Simulation summary

When triclinic BaZnSi2Te6 (space group P1) is calculated with r2SCAN+rVV10, the calculated minimum vertical gap between the valence and conduction bands is 1.70 eV.
We ran r2SCAN+U on monoclinic CuNi(TeO3)2 (space group P21/c) and found that its mean atomic volume is 11.9 Å3/atom.
When tetragonal CoMnO4 (space group I41md) is calculated with r²SCAN, the mean atomic volume is 8.8 Å3/atom.
When orthorhombic Tl2PtSe2 (space group Cmmm) is calculated with HSE, the calculated minimum vertical gap between the valence and conduction bands is 0.95 eV.
When TlRuO3 (space group R-3) is calculated with HSE, the mean atomic volume is 19.4 Å3/atom.
When tetragonal chromium arsenate (space group I41md) is calculated with r²SCAN, the enthalpy of formation is -1.77 eV per atom. In the lab, CrAsO4 (phase not stated) shows a formation enthalpy of -1062.1 kJ/mol (298.15 K).
When Ba2HfReO6 (space group Fm-3m) (no spin) is calculated with r²SCAN, the mean atomic volume is 13.7 Å3/atom.
When cubic cobalt antimony sulfide (space group P213) is calculated with DD-r2SCANH with spin-orbit coupling, the calculated bandgap energy is 1.02 eV. As measured, CoSbS (Pbca) has a band gap of 0.69 eV (thermal gap from high-temperature resistivity, Arrhenius fit of resistivity).